Calculated properties

Compound  Symmetry  Case  Method  Result
FeSbO<sub>4</sub>  Cmmm  uniaxial strain ε = -1.2% along [010]  DFT (PBEsol)  volume 11.0 Å³/atom
Pb<sub>2</sub>SSe  P4/mmm  external pressure of 2 GPa  SevenNet-0 (machine-learned potential)  volume 27.5 Å³/atom
Cd<sub>3</sub>SeTe<sub>2</sub>  P3m1  -  GW (G0W0 from PBE)  theoretical band gap 0.99 eV
Mg<sub>2</sub>ZnO<sub>3</sub>  P-3m1  uniaxial strain ε = +0.8% along [1-100]  GLLB-SC  electron effective mass 0.39 m_e